Computed values

Q: What does r2SCAN+rVV10 give for a (210) slab of ordered Ga<sub>0.75</sub>Al<sub>0.25</sub>Sb (space group #215) (terminated by a half-occupied layer of Sb, with GaAl beneath and, on the other side, terminated by a half-occupied layer of Sb, with 2 Ga beneath)?
A: The average surface energy is 0.86 J/m², the empty surface state depth below E<sub>C</sub> is 0.12 eV and the mean surface stress (f<sub>xx</sub> + f<sub>yy</sub>)/2 (tension positive) is 1.3 N/m.